Calculated properties

crystal & symmetry & case & functional & remark & result \\
\hline
theta-Al2O3 & C2/m & F on O's site next to F on O's site, charge -1, spin 1/2, on the O site with 3 Al at a mean 1.83 Å and the O site with 3 Al at a mean 1.79 Å, about C1 symmetry, nucleus: F with 2 Al at 1.81 to 1.82 Å, part of the defect, 3.0 Å from the atom with the most spin & DD-PBE0 on HSE06 geometries & - & ¹⁹F isotropic hyperfine interaction A$_{iso}$ 32.6 MHz; axial component b of the fluorine-19 hyperfine interaction (A∥ = a$_{iso}$ + 2b) 6.03 MHz; Voronoi spin population of the atom 0.011 electrons \\
o-HfO$_2$ & Pca2$_1$ & F at the O position adjacent to Ti at the Hf position, charge +2, spin 1/2, on the O site with 3 Hf at a mean 2.10 Å, about C1 symmetry, nucleus: F with 2 Hf at 2.10 to 2.22 Å and 1 Ti at 2.47 Å, part of the defect, 2.77 Å from the atom with the most spin & PBEsol on HSE06 geometries & the electron may be partly the host's own; in a test radical the isotropic part was over 25% off the all-electron value & ¹⁹F isotropic hyperfine interaction A$_{iso}$ -6.05 MHz; axial component b of the fluorine-19 hyperfine interaction (A∥ = a$_{iso}$ + 2b) 1.96 MHz \\